First-principles data

aqueous cleavage of the Si-O bond of Si(SiH3)3-OH (a cluster model of silicon) by acid hydrolysis with H3O⁺, microsolvated by 3 extra waters, 1 mol/L etchant, associative route / ωB97M-V/SMD//B3LYP-D4 (remark: this method missed its lab check; rough, as its top isn't a saddle; probably too high, as the hydronium must stay beside the bond) / ΔG‡ at 25 °C (maximum rise in G from the reactants or any prior minimum) 70.3 kJ/mol / log10(k_Eyring/s⁻¹) per bond at 25 °C with 1 mol/L etchant 0.5 / dilute-limit log k at 25 °C (k = second-order Eyring rate constant per bond in M⁻¹ s⁻¹) 0.5
aqueous Hf(OH)F₂-OHf(OH)₃ + HF + H₃O⁺ reaction (Hf–O cleavage, HfO₂ cluster model), +3 explicit H2O, 1 M etchant in already associated form, alternative to the lowest route found, entering ligand binds the metal first / ωB97M-V/C-PCM//B3LYP-D4 (remark: this method missed its lab check; a structure keeps a stray imaginary mode; the metal has fewer neighbors than in many solids, so may react far more easily than its film; the metal may hold too few waters; ωB97M-V's barriers on metals are below measured ones; forms with a further bridge, which can be much lower, were left out) / ΔG‡ at 25 °C (maximum rise in G from the reactants or any prior minimum) 69.7 kJ/mol
the aqueous cleavage of the Si-Si bond of SiH2(SiH3)-SiH3 (a cluster model of silicon) by OH⁻, no further explicit waters, etchant at 1 mol/L, associative path / PBE0-D3(BJ)/SMD//B3LYP-D4 (remark: this method missed its lab check; with so few waters the barrier may be far off) / ΔG‡ at 25 °C (maximum rise in G from the reactants or any prior minimum) 32.3 kJ/mol / log10(k_Eyring/s⁻¹) per bond at 25 °C with 1 mol/L etchant 7.1
aqueous SiF₃-N(CH₃)SiH₃ + HF + H₃O⁺ reaction (Si–N cleavage, SiCN cluster model), 3 additional explicit water molecules, 1 M preassociated etchant, alternative associative pathway, not the lowest path found / LC-ωPBE-D3(BJ)/SMD//B3LYP-D4 (remark: this method missed its lab check; rough, as a constrained structure stands in for a saddle; ωB97M-V's Si-N barriers are far below those from measured etch rates) / ΔG‡ at 25 °C (maximum rise in G from the reactants or any prior minimum) 55.7 kJ/mol
aqueous reaction Si(NH₂)₂(OH)-NHSiH₃ + HF₂⁻ (Si–N scission, SiN_x cluster model), no extra explicit waters, [etchant] = 1 mol/L, by an associative mechanism / PBE0-D3(BJ)/SMD//B3LYP-D4 (remark: this method missed its lab check; probably overstates the barrier, as another protonated group would leave first; with so few waters the barrier may be far off; ωB97M-V's Si-N barriers are far below those from measured etch rates) / ΔG‡ at 25 °C (maximum rise in G from the reactants or any prior minimum) 74.8 kJ/mol / log10(k_Eyring/s⁻¹) per bond at 25 °C with 1 mol/L etchant -0.3
the aqueous cleavage of the Si-O bond of Si(OSiH3)(OH)2-OSiH3 (a cluster model of SiO2) by acid hydrolysis with H3O⁺, 4 further explicit waters, etchant at 1 mol/L, associative path / r2SCAN-D4/SMD//B3LYP-D4 (remark: this method missed its lab check; probably too high, as the hydronium must stay beside the bond) / ΔG‡ at 25 °C (maximum rise in G from the reactants or any prior minimum) 79.0 kJ/mol / log10(k_Eyring/s⁻¹) per bond at 25 °C with 1 mol/L etchant -1.0
aqueous cleavage of the In-O bond of In(OH)₂(H₂O)-OSn(OH)₃ (a cluster model of an oxide of In, Ga, Zn or Sn, such as IGZO or ITO) by HF, pathway with the entering group first bound to the metal, at 1 M etchant with 3 more explicit waters / LC-ωPBE-D3(BJ)/SMD//B3LYP-D4 (remark: this method missed its lab check; the metal has fewer neighbors than in many solids, so may react far more easily than its film; the metal may hold too few waters; ωB97M-V's barriers on metals are below measured ones; forms with a further bridge, which can be much lower, were left out) / ΔG‡ at 25 °C (maximum rise in G from the reactants or any prior minimum) 43.7 kJ/mol / log10(k_Eyring/s⁻¹) per bond at 25 °C with 1 mol/L etchant 5.1
SiF₃-NHSiH₃ + H2O reaction in aqueous solution (Si–N cleavage, silicon nitride cluster model), in neat water with 4 additional explicit waters, associative route / DLPNO-CCSD(T)/CBS//B3LYP-D4 plus ωB97M-V/SMD solvation (remark: this method missed its lab check; rough, as its top isn't a saddle; ωB97M-V's Si-N barriers are far below those from measured etch rates) / ΔG‡ at 25 °C (maximum rise in G from the reactants or any prior minimum) 30.5 kJ/mol / log10 of the pseudo-first-order Eyring rate constant per bond in s⁻¹ at 25 °C in pure water 7.5
the aqueous cleavage of the Si-H bond of Si-H on the dimer of a nine-atom cage cut from Si(100) and capped with H (a cluster model of silicon) by HF with H3O⁺, 3 further explicit waters, etchant at 1 mol/L, its parts already together, direct path with no adduct / r2SCAN-D4/SMD//B3LYP-D4 (remark: this method missed its lab check) / ΔG‡ at 25 °C (maximum rise in G from the reactants or any prior minimum) 124.4 kJ/mol / common logarithm of the transition-state theory (TST) rate per bond per second with 1 molar pre-associated etchant at 25 °C -9.0
aqueous Si(OH)F₂-OSiH₃ + OH⁻ reaction (Si–O cleavage, SiO₂ cluster model), 1 extra explicit H2O, 1 M etchant, associative mechanism / PBE0-D3(BJ)/SMD//B3LYP-D4 (remark: this method missed its lab check; with so few waters the barrier may be far off) / ΔG‡ at 25 °C (maximum rise in G from the reactants or any prior minimum) 59.0 kJ/mol / log10(k_Eyring/s⁻¹) per bond at 25 °C with 1 mol/L etchant 2.5
aqueous Si(OH)₃-Ge(GeH₃)₃ + OH⁻ reaction (Si–Ge cleavage, SiGe cluster model), microsolvated by 3 extra waters, 1 mol/L etchant, associative route / LC-ωPBE-D3(BJ)/SMD//B3LYP-D4 (remark: this method missed its lab check; ωB97M-V's barriers for Ge and SiGe are far above those from measured etch rates) / ΔG‡ at 25 °C (maximum rise in G from the reactants or any prior minimum) 53.4 kJ/mol / log10(k_Eyring/s⁻¹) per bond at 25 °C with 1 mol/L etchant 3.4
F⁻-assisted H₂O₂ oxidation of the Si–H bond in Si(SiH₃)₂F-H in water (Si cluster model), extra explicit H2O: 3, etchant: 1 M and preassociated, oxidation: multistep / DLPNO-CCSD(T)/CBS//B3LYP-D4 plus ωB97M-V/SMD solvation (remark: this method missed its lab check) / activation free energy at 25 °C (largest rise from the reactants or any earlier minimum, on or off the pathway) 73.5 kJ/mol / common logarithm of the transition-state theory (TST) rate per bond per second with 1 molar pre-associated etchant at 25 °C -0.1
hydrolytic cleavage of the Si-C bond in aqueous Si(OH)₃-CH₃ (a cluster representing a low-k OSG dielectric), 1 further explicit water, in pure water, an alternative to the lowest path found, dissociative path / PBE0-D3(BJ)/SMD//B3LYP-D4 (remark: this method missed its lab check; rough, as a constrained structure stands in for a saddle) / ΔG‡ at 25 °C (maximum rise in G from the reactants or any prior minimum) 209.5 kJ/mol
cleavage of the Si–O bond by HF in water for the SiF₃-OSiH₃ cluster model of SiO₂, no extra explicit waters, [etchant] = 1 mol/L, by an associative mechanism / ωB97M-V/C-PCM//B3LYP-D4 (remark: this method missed its lab check) / ΔG‡ at 25 °C (maximum rise in G from the reactants or any prior minimum) 105.7 kJ/mol / log10(k_Eyring/s⁻¹) per bond at 25 °C with 1 mol/L etchant -5.7
NH₄⁺-assisted cleavage by F⁻ of the Si–Ge bond in a SiH₃-GeH₃ cluster representing SiGe in water, explicit solvation by 3 extra waters, 1 molar etchant in preassociated form, associative channel / ωB97M-V/C-PCM//B3LYP-D4 (remark: this method missed its lab check; ωB97M-V's barriers for Ge and SiGe are far above those from measured etch rates) / ΔG‡ at 25 °C (maximum rise in G from the reactants or any prior minimum) 66.7 kJ/mol / common logarithm of the transition-state theory (TST) rate per bond per second with 1 molar pre-associated etchant at 25 °C 1.1
the aqueous cleavage of the Si-O bond of SiF3-OSiH3 (a cluster model of SiO2) by F⁻, 1 further explicit water, etchant at 1 mol/L, an alternative to the lowest path found, associative path / PBE0-D3(BJ)/SMD//B3LYP-D4 (remark: this method missed its lab check; rough, as a constrained structure stands in for a saddle; with so few waters the barrier may be far off) / ΔG‡ at 25 °C (maximum rise in G from the reactants or any prior minimum) 77.7 kJ/mol
reaction SiF₃-OGa(OH)₂(H₂O) + OH⁻ (aqueous Si–O cleavage, Ga silicate cluster model), microsolvated by 3 extra waters, 1 mol/L etchant, associative route / ωB97M-V/C-PCM//B3LYP-D4 (remark: this method missed its lab check; the vibrations don't confirm a saddle; the metal has fewer neighbors than in many solids, so may react far more easily than its film; the metal may hold too few waters; forms with a further bridge, which can be much lower, were left out) / ΔG‡ at 25 °C (maximum rise in G from the reactants or any prior minimum) 34.4 kJ/mol / log10(k_Eyring/s⁻¹) per bond at 25 °C with 1 mol/L etchant 6.8
HF₂⁻-induced splitting of the Sn–O bond in a water-solvated tin silicate cluster (SnF₃-OSi(OH)₃), pathway with the entering group first bound to the metal, at 1 M etchant with 3 more explicit waters / ωB97M-V/C-PCM//B3LYP-D4 (remark: this method missed its lab check; the metal has fewer neighbors than in many solids, so may react far more easily than its film; the metal may hold too few waters; ωB97M-V's barriers on metals are below measured ones; forms with a further bridge, which can be much lower, were left out) / ΔG‡ at 25 °C (maximum rise in G from the reactants or any prior minimum) 58.1 kJ/mol / log10(k_Eyring/s⁻¹) per bond at 25 °C with 1 mol/L etchant 2.6
aqueous cleavage of the Si-N bond of Si(OSi(OH)3)(OH)2-NHSiH3 (a cluster model of nitride with silica on it) by H3PO4 with H3O⁺, explicit solvation by 3 extra waters, 1 molar etchant in preassociated form, associative channel / r2SCAN-D4/SMD//B3LYP-D4 (remark: this method missed its lab check; ωB97M-V's Si-N barriers are far below those from measured etch rates) / ΔG‡ at 25 °C (maximum rise in G from the reactants or any prior minimum) 19.2 kJ/mol / common logarithm of the transition-state theory (TST) rate per bond per second with 1 molar pre-associated etchant at 25 °C 9.4
Si-N bond-breaking reaction in wet etching of silicon nitride by aqueous H₃PO₄ plus H₃O⁺ (cluster model Si(NHSiH₃)(NH₂)₂-NH₂), explicit solvation +3 H2O, 1 M etchant, components pre-bound, second alternative to the lowest path located, associative (addition first) / ωB97M-V/C-PCM//B3LYP-D4 (remark: this method missed its lab check; ωB97M-V's Si-N barriers are far below those from measured etch rates) / ΔG‡ at 25 °C (maximum rise in G from the reactants or any prior minimum) 44.4 kJ/mol
Si-N bond breaking by H2O (HF-assisted, aqueous, Si3N4 cluster model Si(NH₂)₃-NH₂), microsolvated by 3 extra waters, 1 mol/L etchant, associative route / r2SCAN-D4/SMD//B3LYP-D4 (remark: this method missed its lab check; another of the molecules may react from a side branch more easily; ωB97M-V's Si-N barriers are far below those from measured etch rates) / ΔG‡ at 25 °C (maximum rise in G from the reactants or any prior minimum) 40.4 kJ/mol / log10(k_Eyring/s⁻¹) per bond at 25 °C with 1 mol/L etchant 5.7
cleavage of the In–N bond by HCl in water for the In(NH₂)₂(NH₃)-NHIn(NH₂)₂(NH₃) cluster model of InN, reactants plus 3 explicit H2O, preformed etchant complex conc. 1 M, incoming group attaches to the metal first / ωB97M-V/SMD//B3LYP-D4 (remark: this method missed its lab check; the metal has fewer neighbors than in many solids, so may react far more easily than its film; the metal may hold too few waters; ωB97M-V's barriers on metals are below measured ones; forms with a further bridge, which can be much lower, were left out) / ΔG‡ at 25 °C (maximum rise in G from the reactants or any prior minimum) 64.9 kJ/mol / common logarithm of the transition-state theory (TST) rate per bond per second with 1 molar pre-associated etchant at 25 °C 1.4
aqueous Ge(SiH₃)₂(OH)-SiH₃ + NH₂O⁻ reaction (Ge–Si cleavage, SiGe cluster model), plus 3 explicit H2O, etchant conc. 1 M, proceeding directly with no adduct on a path other than the lowest found / LC-ωPBE-D3(BJ)/SMD//B3LYP-D4 (remark: this method missed its lab check; ωB97M-V's barriers for Ge and SiGe are far above those from measured etch rates) / ΔG‡ at 25 °C (maximum rise in G from the reactants or any prior minimum) 98.1 kJ/mol
aqueous cleavage of the Ge-Ge bond of GeH2-Ge on an edge of a ten-atom cage cut from germanium and capped with H, as on a (100) face (a cluster model of germanium) by F⁻, 3 additional explicit water molecules, 1 M etchant, direct pathway without adduct formation / ωB97M-V/C-PCM//B3LYP-D4 (remark: this method missed its lab check; ωB97M-V's barriers for Ge and SiGe are far above those from measured etch rates) / ΔG‡ at 25 °C (maximum rise in G from the reactants or any prior minimum) 150.9 kJ/mol / log10(k_Eyring/s⁻¹) per bond at 25 °C with 1 mol/L etchant -13.6
aqueous cleavage of the Si-Si bond of SiH2(NH2)-SiH3 (a cluster model of silicon-rich nitride) by F⁻, 3 additional explicit waters, etchant concentration 1 mol/L, associative mechanism, alternative to the lowest-energy path located / ωB97M-V/C-PCM//B3LYP-D4 (remark: this method missed its lab check; rough, as a constrained structure stands in for a saddle) / ΔG‡ at 25 °C (maximum rise in G from the reactants or any prior minimum) 64.0 kJ/mol
aqueous cleavage of the Si-Si bond of SiH(OSiH3)2-SiH3 (a cluster model of silicon's native oxide) by OH⁻ with N(CH3)4⁺, explicit solvation by 3 extra waters, 1 molar etchant in preassociated form, associative channel / LC-ωPBE-D3(BJ)/SMD//B3LYP-D4 (remark: this method missed its lab check) / ΔG‡ at 25 °C (maximum rise in G from the reactants or any prior minimum) 31.4 kJ/mol / common logarithm of the transition-state theory (TST) rate per bond per second with 1 molar pre-associated etchant at 25 °C 7.3
the aqueous cleavage of the Si-Ge bond of Si(GeH3)(OH)2-GeH3 (a cluster model of SiGe) by HF, 4 further explicit waters, etchant at 1 mol/L, associative path / ωB97M-V/C-PCM//B3LYP-D4 (remark: this method missed its lab check; ωB97M-V's barriers for Ge and SiGe are far above those from measured etch rates) / ΔG‡ at 25 °C (maximum rise in G from the reactants or any prior minimum) 62.4 kJ/mol / log10(k_Eyring/s⁻¹) per bond at 25 °C with 1 mol/L etchant 1.9
aqueous H₃PO₄-mediated cleavage of Si-O in SiF₃-OAl(OH)₃⁻, a cluster mimicking Al silicate, microsolvated by 3 extra waters, 1 mol/L etchant, associative route / ωB97M-V/C-PCM//B3LYP-D4 (remark: this method missed its lab check; the metal has fewer neighbors than in many solids, so may react far more easily than its film; the metal may hold too few waters; forms with a further bridge, which can be much lower, were left out) / ΔG‡ at 25 °C (maximum rise in G from the reactants or any prior minimum) 45.6 kJ/mol / log10(k_Eyring/s⁻¹) per bond at 25 °C with 1 mol/L etchant 4.8
hydrolysis of the Zr–O bond in the ZrO₂ cluster model Zr(OH)₃-OZr(OH)₃ by H2O in aqueous solution, hydrolyzed in pure water, 6 more waters included explicitly / PBE0-D3(BJ)/SMD//B3LYP-D4 (remark: this method missed its lab check; the metal has fewer neighbors than in many solids, so may react far more easily than its film; the metal may hold too few waters; ωB97M-V's barriers on metals are below measured ones; forms with a further bridge, which can be much lower, were left out) / ΔG‡ at 25 °C (maximum rise in G from the reactants or any prior minimum) 36.4 kJ/mol / log10 of the pseudo-first-order Eyring rate constant per bond in s⁻¹ at 25 °C in pure water 6.4
aqueous Zr(OH)₃-OZr(OH)₃ + F⁻ reaction (Zr–O cleavage, ZrO₂ cluster model), no further explicit waters, etchant at 1 mol/L, an alternative to the lowest path found, a path on which the metal first binds the new group / r2SCAN-D4/SMD//B3LYP-D4 (remark: this method missed its lab check; the metal has fewer neighbors than in many solids, so may react far more easily than its film; the metal may hold too few waters; with so few waters the barrier may be far off; ωB97M-V's barriers on metals are below measured ones; forms with a further bridge, which can be much lower, were left out) / ΔG‡ at 25 °C (maximum rise in G from the reactants or any prior minimum) 85.4 kJ/mol
cleavage of the Ge–Ge bond in GeH₂(GeH₃)-GeH₃ (Ge cluster model) by HF in aqueous solution, 6 additional explicit water molecules, 1 M etchant, direct pathway without adduct formation / PBE0-D3(BJ)/SMD//B3LYP-D4 (remark: this method missed its lab check; ωB97M-V's barriers for Ge and SiGe are far above those from measured etch rates) / ΔG‡ at 25 °C (maximum rise in G from the reactants or any prior minimum) 163.4 kJ/mol / log10(k_Eyring/s⁻¹) per bond at 25 °C with 1 mol/L etchant -15.8
HF₂⁻-induced splitting of the Zr–O bond in a water-solvated zirconium silicate cluster (Zr(OSiH₃)₂(OH)-OSiH₃), 3 additional explicit water molecules, 1 M etchant, alternative to the lowest pathway found, incoming group binds to the metal first / PBE0-D3(BJ)/SMD//B3LYP-D4 (remark: this method missed its lab check; the metal has fewer neighbors than in many solids, so may react far more easily than its film; the metal may hold too few waters; ωB97M-V's barriers on metals are below measured ones; forms with a further bridge, which can be much lower, were left out) / ΔG‡ at 25 °C (maximum rise in G from the reactants or any prior minimum) 81.8 kJ/mol